Simulation summary

Calculations on Pb2FeTaO6 (lead iron tantalate) (No. 123) (+1% biaxial strain parallel to (100)) with MACE-MPA-0 (machine-learned potential) yield an E_strained − E_unstrained of 2.414 meV atom⁻¹ and a mean in-plane stress (negative in compression) of 2.869 GPa.

Calculations on Mg5Na2Sn3 (No. 139) (+2.25% biaxial strain parallel to (001)) with MACE-MPA-0 (machine-learned potential) yield an E_strained − E_unstrained of 1.483 meV atom⁻¹ and a mean in-plane stress (negative in compression) of 0.362 GPa.

Calculations on Mg3CdZn2O6 (Cm) (-2% biaxial strain in the (001) plane) with PBE yield an E_strained − E_unstrained of 5.215 meV atom⁻¹ and a mean in-plane stress (negative in compression) of -3.172 GPa.

Calculations on AlB2N3 (No. 186) (-0.5% biaxial strain parallel to (0001)) with LDA yield an E_strained − E_unstrained of 0.898 meV atom⁻¹ and a mean in-plane stress (negative in compression) of -3.679 GPa.